DFT results

Fe5Ga [C2/m, no. 12] by DFT (PBEsol) -> density of states within about 0.2 eV of the Fermi level 0.673 states/eV per atom, spin polarisation near the Fermi level 6.06 %, shear modulus (Hill average) 87.47 GPa, Young's modulus (Hill average) 228.2 GPa, largest spin moment on one atom 2.284 μB, Poisson's ratio (Hill average) 0.304
KYTe2 [R-3m, no. 166] by DD-r²SCANH -> computed band gap 2.54 eV
CaLaS2 [R-3m, no. 166], fixed CaYS2 cell by SCAN -> density of states within about 0.2 eV of the Fermi level 0.340 states/eV per atom, mean Fermi velocity 6.292 10⁵ m/s
Ba2CrTaO6 [Fm-3m, no. 225] by Hartree-Fock (remark: not the ground state) -> volume 13.5 Å³/atom
Li2SiS3 [Cc, no. 9] by r2SCAN meta-GGA -> lattice constant a 6.486 Å, lattice constant b 11.89 Å, lattice constant c 6.231 Å, density 1.965 g/cm³, mean distance to the nearest neighbour 2.202 Å, β of the conventional cell 103.6 °; vs experimental value: Li2SiS3 (equilibrium orthorhombic, Cmc21): density 1.97 g/cm³ (calculated from lattice parameters)
zinc-blende BeSe [F-43m, no. 216], +2.4% isotropic strain within the (111) plane by GW (G0W0@HSE06) -> computed band gap 4.08 eV; vs experimental value: unstrained BeSe (F-43m): band gap 4.0 eV
NiB [Pnma, no. 62] by SCAN -> density of states within about 0.2 eV of the Fermi level 0.357 states/eV per atom, energy relative to the Cmcm structure 9.28 meV/atom
B2 PdAl [Pm-3m, no. 221], +1.12% [110]/[001] shear strain by r2SCAN meta-GGA -> lowest optical phonon at the zone centre (negative if imaginary) 230.4 cm⁻¹